{"compound": "GeI₄ adsorbed on the bare (111) facet of Cu", "system": "coverage 1.14 per nm², reacted: split into GeI (on Cu) and 3 × I (on Cu), 3 Ge-I bonds opened", "method": "vdW-DF2", "remark": "the same calculation in r2SCAN+rVV10 missed its lab check", "reactive chemisorption energy, gas-phase reference (negative = exothermic) [eV]": -3.11}
{"compound": "one Cu adatom on free-standing graphene with an alternating N,O rim-substituted divacancy (4 substituted sites)", "method": "r2SCAN+rVV10", "remark": "not checked against measurements; leaving the opening costs more", "ΔE‡ for passage through the sheet, relative to the landing site [eV]": 0.04}
{"compound": "a rearranged form of fluorinated wurtzite ZnO(10-10), with F, after replacing 0.7 O per nm² by 2 F each", "system": "1.34 nm² cell", "method": "r2SCAN+rVV10", "remark": "a rebuilt layer, which a real surface needn't reach", "change in vacuum level on surface modification, aligned to the potential in the slab interior [eV]": -0.17}
{"compound": "anatase TiO2 with 1 Y for Ti and 1 F for O in 8 formula units", "system": "lowest arrangement found, stress-free, space group Cm", "method": "r2SCAN+rVV10", "remark": "not checked against measurements; functionals give different space groups", "O weight at the valence band maximum (VBM)": 0.94, "Ti contribution to the conduction band minimum": 0.98}